Calculated properties

## diamond-cubic Ge in Fd-3m
revTPSS results
longitudinal sound speed: 5.02 km/s
transverse speed of sound: 3.05 km/s
Debye temperature (Θ_D): 351 K
measured: longitudinal speed of sound 5400 m/s (low frequency), transverse speed of sound 3.1 km/s (293 K), Debye temperature 374 K (diamond, 300 K)

## Th3N4 in R-3m
revTPSS results
lattice parameter along the a axis: 3.880 Å
lattice parameter c: 27.085 Å
measured: a = 3.871, c = 27.385 Å (hR7)